Simulation summary

According to DFT (r2SCAN), NaAlSe2 in Cc has a binding energy of a hydrogen-like donor of 33.39 meV, an orbital radius of a hydrogen-like donor of 19.2 Å and a static permittivity that screens a point charge of 11.5.
According to DFT (r2SCAN), 2H-GaS has a binding energy of a hydrogen-like donor of 230.6 meV, an orbital radius of a hydrogen-like donor of 4.2 Å and a static permittivity that screens a point charge of 7.4.
According to DFT (r2SCAN), hexagonal Al4SiC4 has a binding energy of a hydrogen-like donor of 25.7 meV, an orbital radius of a hydrogen-like donor of 19.3 Å and a static permittivity that screens a point charge of 14.4.
According to r²SCAN+rVV10, NaDySe2 in R-3m has a binding energy of a hydrogen-like donor of 64.79 meV, an orbital radius of a hydrogen-like donor of 8.8 Å and a static permittivity that screens a point charge of 12.7.
At the DFT (r2SCAN) level, CuGaAl2As2S2 in P-4m2 shows a binding energy of a hydrogen-like donor of 29.8 meV, an orbital radius of a hydrogen-like donor of 24.2 Å and a static permittivity that screens a point charge of 10.0.
According to r²SCAN+rVV10, Zn5In4As4Te5 in Imm2 has a binding energy of a hydrogen-like donor of 6.0 meV, an orbital radius of a hydrogen-like donor of 96.4 Å and a static permittivity that screens a point charge of 12.4.
At the DFT (r2SCAN) level, CdHfO3 in R-3 shows a binding energy of a hydrogen-like donor of 33.4 meV, an orbital radius of a hydrogen-like donor of 14.0 Å and a static permittivity that screens a point charge of 15.2.
At the DFT-PBEsol level, LiCa3YMg3S8 in R-3m shows a binding energy of a hydrogen-like donor of 40.9 meV, an orbital radius of a hydrogen-like donor of 12.0 Å and a static permittivity that screens a point charge of 14.5.
According to r²SCAN+rVV10, NaGaSe2 in I-42d has a binding energy of a hydrogen-like donor of 48.77 meV, an orbital radius of a hydrogen-like donor of 17.2 Å and a static permittivity that screens a point charge of 8.6.
At the DFT-PBEsol level, NaSr6O6F in R-3 shows a binding energy of a hydrogen-like donor of 30.54 meV, an orbital radius of a hydrogen-like donor of 14.8 Å and a static permittivity that screens a point charge of 15.6.
According to DFT (r2SCAN), Zn7In2As2Se7 in F222 has a binding energy of a hydrogen-like donor of 11.9 meV, an orbital radius of a hydrogen-like donor of 55.6 Å and a static permittivity that screens a point charge of 10.8.
According to r²SCAN+rVV10, Be4Sb5I in I-4 has a binding energy of a hydrogen-like donor of 94.5 meV, an orbital radius of a hydrogen-like donor of 6.3 Å and a static permittivity that screens a point charge of 12.2.